Formula	Space group	Case	Theory	Result
CoRu5	P-6m2, hexagonal	-	PBE	DOS near EF (about ±0.2 eV) 0.889 states/eV per atom; spin polarisation in the vicinity of the Fermi level -2.98 %; maximum spin magnetic moment on a single atom 1.282 μ_B
HfN5Ti2Zr2	R3m, rhombohedral	+2.4% biaxial strain in the (0001) plane, other dimensions held	PBEsol	DOS near EF (about ±0.2 eV) 0.375 states/eV per atom; E_strained − E_unstrained 23.31 meV per atom; mean in-plane normal stress in the tension-positive convention 13.71 GPa
B6Co21Sc2	Fm-3m, cubic	-	PBE	volume per atom 10.1 Å³/atom
F4SrZn	Cmc2_1, orthorhombic	-	PBEsol	formation energy -3.11 eV/atom
As2CoMnSb2	Pm, monoclinic	at 16 GPa	PBE	volume per atom 16.2 Å³/atom
CdTe4Zn3	P-43m, cubic	-	MACE-MPA-0+D3(BJ) (machine-learned potential)	formation energy -0.37 eV/atom
AlCuIr	Fmmm, orthorhombic	on the lattice of CoCuAl	PBEsol	DOS near EF (about ±0.2 eV) 0.534 states/eV per atom
MoNb3Si4	Pm, monoclinic	-	MACE-MPA-0 (machine-learned potential)	bulk elastic modulus 193 GPa